| compound | system | functional | remark | equilibrium trap charge state with E_F at E_v of Si [e] | most stable charge state for a Fermi level at the Si conduction-band edge [e] |
|---|---|---|---|---|---|
| vacancy on an O site with Cl incorporated, near the interface of SiO2 on Si(001) (structure model 2) | 0.8 angstroms inside the silicon from interface 1 | HISS | one site in one model; shallow levels aren't counted; the passivant doesn't stay bonded at the defect | 1 | -1 |